Crystal; Symmetry; System; Method; Sn isomer shift δ (vs. CaSnO3 or SnO2) [mm/s]; ΔEQ(Sn) [mm/s]; Principal component of the electric field gradient at the tin site [×10²¹ V/m²]; EFG asymmetry parameter η at the Sn site
La4Pd3Sn; Pmm2; 119Sn Mössbauer spectrum; r2SCAN; 1.93; 0.45; -5.43; 0.14